Formula, Space group, System, Functional, a-axis lattice constant [Å], Unit-cell edge length c [Å], Average distance from the impurity site to the 12 nearest atoms [Å], Change in cell volume per atom [%]
LiMg2, "P-3m1, trigonal", "substitutional Pb impurity at the Mg site (Pb_Mg) (next to 12 Mg), 1 out of 16", DFT-PBEsol, 3.160, 15.14, 3.175, 0.674